Calculated properties

Compound, Space group, Case, Theory, Remark, Result
tetragonal MgLaY, #107, "Ca replacing Mg (CaMg), 1/9 substitution", MACE-MPA-0 (machine-learned potential), -, energy of substitution 0.58 eV
R-phase BiFeO3, -, "P replacing Fe (PFe), 1/6 substitution", HISS, doubtful, calculated width of the largest electronic gap close to EF 3.262 eV
SrAu2Al2, I4/mmm, "(100) surface, 6.5 Å film", DFT (r2SCAN), -, calculated VBM–CBM gap 0.00 eV
rhombohedral Ba2PbB6O12, #148, -, DD-PBE0, -, calculated width of the largest electronic gap close to EF 6.844 eV; calculated HOMO-LUMO energy gap ΔEHL 6.844 eV
hexagonal Mg15Bi, #187, -, v2-sregTM, -, electronic DOS in a window of about ±0.4 eV centered on the Fermi energy 0.437 states/eV per atom
TiMoC, -, "slab model of the (11-20) surface, ~8 Å thick, outermost Ti replaced by Zr", optB88-vdW, -, electronic DOS in a window of about ±0.2 eV centered on the Fermi energy 0.765 states/eV per atom
trigonal MnPd2O6, #162, -, hybrid DFT (HSE06), -, electron effective mass m* 0.74 m_0
tetragonal Au2AgAlTe4, #121, -, DFT (r2SCAN), -, a-axis lattice constant 6.216 Å; c-axis lattice parameter 12.54 Å
EuZn2Sn2, P4/nmm, -, DFT (r2SCAN), -, electronic DOS in a window of about ±0.4 eV centered on the Fermi energy 0.660 states/eV per atom; spin polarization ratio near the Fermi energy 68.85 %; maximum local spin moment 6.954 μB
trigonal LaMnSbO6, #149, -, r2SCAN+rVV10, -, net spin moment 0.33 μB per atom
PtFeO2, -, "slab model of the (11-20) surface, approximately 8 Å thick, indexed in the unit cell of the ordered structure", HSE03, -, maximum local spin moment 3.817 μB
orthorhombic MoIr5, #38, -, DFT (r2SCAN), -, average volume per atom 14.4 Å³ per atom
trigonal TiSn2Pt2Se10, #156, -, r2SCAN+rVV10, -, a-axis lattice constant 3.737 Å; c-axis lattice parameter 29.05 Å
HfMoFe4, F-43m, "Sc substituting for Hf, 1 in 4", DFT-PBEsol, -, energy of substitution 0.39 eV
NaCl-type SrS(110) slab, -, thickness t = 4.2 Å, HISS, -, electron affinity χ 1.64 eV
cubic BaSrCrNbO6, #216, -, DFT (r2SCAN), not the ground state, ΔHf -3.10 eV atom⁻¹
tetragonal LaInO, #129, "neutral In antisite on the La site (InLa), 24-atom supercell, referenced to the pure elements", DFT (r2SCAN), -, defect formation energy 4.32 eV
triclinic RbBr2Cl, #2, "Se replacing Br (SeBr) (4-fold site), 1/12 substitution", hybrid DFT (HSE06), doubtful: it includes the strain energy of another functional's geometry, energy of substitution 1.01 eV
BaRhIn2, -, "slab model of the (001) surface, ~8 Å thick, outermost In replaced by Ga", hybrid DFT (HSE06), -, electronic DOS in a window of about ±0.2 eV centered on the Fermi energy 0.188 states/eV per atom
tetragonal MnFePt2Ni12, #123, "neutral Ni antisite on the Pt site (NiPt) (site 2 of 2), 32-atom supercell", DFT-PBEsol, -, electronic DOS in a window of about ±0.4 eV centered on the Fermi energy 1.314 states/eV per atom; net spin magnetic moment per cell 28.74 μB; maximum local spin moment 3.300 μB
hexagonal MoN, #194, "Ce replacing Mo (CeMo) (site 1 of 2), 1/16 substitution", DFT-PBEsol, -, electronic DOS in a window of about ±0.4 eV centered on the Fermi energy 0.415 states/eV per atom
trigonal Ba3InSb2O9, #164, "neutral O vacancy (VO) (next to 1 In and 1 Sb), 45-atom supercell, referenced to the pure elements", mBEEF, doubtful: it includes the strain energy of another functional's geometry, defect formation energy 3.74 eV
tetragonal Ga2S2Te, #109, "Hf replacing Ga (HfGa), 1/16 substitution", DFT-PBEsol, doubtful, energy of substitution 0.16 eV
tetragonal U2Co2Sn, #127, -, DFT (r2SCAN), doubtful, electronic DOS in a window of about ±0.2 eV centered on the Fermi energy 1.222 states/eV per atom; spin polarization ratio near the Fermi energy 44.18 %; maximum local spin moment 1.756 μB
tetragonal Hf2MnRh, #123, "neutral Mn antisite on the Rh site (MnRh), 32-atom supercell, referenced to the pure elements", DFT (r2SCAN), -, defect formation energy 2.35 eV
Ba4SrAu2O8, I4/mmm, -, SevenNet-l3i5+D3(BJ) (machine-learned potential), -, B0 78 GPa
tetragonal Nb3Si2(100) slab, #127, thickness t = 6.7 Å, DFT-PBEsol, -, electronic DOS in a window of about ±0.2 eV centered on the Fermi energy 1.039 states/eV per atom
orthorhombic Ba2Ga3Sn, #25, -, OFR2, -, electronic DOS in a window of about ±0.4 eV centered on the Fermi energy 0.450 states/eV per atom
Au5Ag4Zn4, P-1, "neutral Au vacancy (next to 8 Au and 4 Zn), 26-atom cell", DFT (r2SCAN), -, electronic DOS in a window of about ±0.4 eV centered on the Fermi energy 0.299 states/eV per atom
tetragonal Ta2Pt9In, #123, "Mo replacing Ta (MoTa), 1/4 substitution", DFT (r2SCAN), -, energy of substitution 1.90 eV
tetragonal Fe5Co4Pd(101) slab, #83, thickness t = 10.4 Å, DFT-PBEsol, -, work function Φ 4.33 eV
rhombohedral Ti6Ni7(10-11) slab, #166, thickness t = 8.1 Å, DFT (r2SCAN), -, mean nearest-neighbour (NN) spacing 2.451 Å; z_max − z_min of the slab's atomic positions 7.430 Å; min. internuclear distance 2.337 Å